DFT results

According to r2SCAN, Br at the Te position (Br_Te) in Zr6RuTe2 (space group #157) (1 in 6) has a substitution energy E_sub of 1.51 eV.
At the r2SCAN level, Hg substituting for In (next to 4 Hf, 4 In and 4 Mg) in MgHf2In3 (space group P4/mmm) (3.7% Hg) shows an average distance from the dopant site to its 12 nearest neighbors of 3.118 Å and a ΔV_atom/V_atom of -0.142 %.
According to r2SCAN, a (1 0 0)-oriented surface of Fe3Pt (space group #139) (9.1 Å film) has a surface energy of 2.30 J m⁻².
According to PET-MAD-S 1.6 (machine-learned potential), ordered SrBiCuS2Te0.5Se0.5 (space group #38) has a volume per atom of 25.4 Å³ per atom.
According to r2SCAN, Nb5VCr2 (space group #5) has an enthalpy of formation of 0.14 eV atom⁻¹.
At the r2SCAN level, ScHfZr6 (space group #187) shows a cell length a of 6.497 Å and a cell length c of 5.115 Å.
According to r2SCAN, Se at the Cd position (Se_Cd) in B1 CdS (1 in 27) has a computed maximum bandgap in the neighbourhood of the Fermi energy of 0.392 eV and a computed E_LUMO − E_HOMO of 0.392 eV. Experiment gives undoped CdS (wurtzite, P63mc) a band gap of 2.45 eV (direct).
At the r2SCAN level, Si at the Ga position (Si_Ga) in Ga2Se5 (space group #87) (1 in 8) shows a substitution energy E_sub of 1.58 eV.
According to r2SCAN+rVV10, a (0 1 0)-oriented surface of double perovskite Sc2MnNiO6 (5.3 Å film) (remark: not the ground state) has an ionization energy of 5.88 eV.
According to LDA, a neutral N interstitial in Ca2PtNi3 (space group R-3m) (24-atom cell) has a density of states within about 0.4 eV of the Fermi energy of 0.671 states/eV per atom.
At the SOGGA level, the (100) surface of Zr4CoPt (space group I422) (9.7 Å film) shows a density of states within about 0.2 eV of the Fermi energy of 1.240 states/eV per atom.
According to PBEsol, Ba2Zr3O8 (space group #12) has a volume per atom of 16.3 Å³ per atom.
According to PBEsol, the (110) surface of Ta5Nb4Pt (space group P4/mmm) (9.3 Å film) has a density of states within about 0.2 eV of the Fermi energy of 1.056 states/eV per atom.
According to PBEsol, CaRhZn (space group #12) (remark: doubtful: it relaxed to a cell whose proportions differ from the given one's by over 8%) has a density of states within about 0.4 eV of the Fermi energy of 0.573 states/eV per atom.
At the SG4 level, a (0 0 1)-oriented surface of Rb2CdO2 (space group #60) (12.6 Å film) shows an ionization energy of 2.83 eV.
At the r2SCAN+rVV10 level, Cd at the Mg position (Cd_Mg) in zincblende MgSe (1 in 27) shows a substitution energy E_sub of 1.47 eV.